DFT results

wurtzite AlN in P63mc, Mn on Al's site, charge 0, spin 2, about C3v symmetry, nucleus: Al with 4 N at 1.88 to 1.91 Å, 3.09 Å from the atom with the most spin, mean of 3 alike / PBEsol on HSE06 geometries (remark: the isotropic part lacks core polarization) / isotropic ²⁷Al hyperfine coupling a: 6.20 MHz / axial ²⁷Al hyperfine coupling b (A∥ = a + 2b): 0.80 MHz